Formula & Symmetry & Case & Functional & Remark & A$_{iso}$(¹⁷⁷Hf) [MHz] & ¹⁷⁷Hf dipolar HFC A$_{dip}$ (A∥ = A$_{iso}$ + 2A_dip) [MHz] \\
\hline
monoclinic HfO2 & P21/c & Ba on Hf's site next to Nb on Hf's site, charge 0, spin 1/2, about C1 symmetry, nucleus: Hf with 7 O at 1.97 to 2.46 Å, 2.26 Å from the atom with the most spin & DD-PBE0 on HSE06 geometries & this charge is never the stable one; the isotropic part lacks core polarization & -20.8 & -0.56 \\
ZrHfO$_{4}$ & Pc, no. 7 & Mn atom occupying a Hf lattice site, polar orthorhombic phase, Hf and Zr in alternate (001) planes, charge 0, spin 3/2, about C1 symmetry, nucleus: Hf with 7 O at 2.02 to 2.37 Å, 3.43 Å from the atom with the most spin & PBEsol on HSE06 geometries & hardly checked against measurements for such a metal; the isotropic part lacks core polarization & 2.10 & 0.26 \\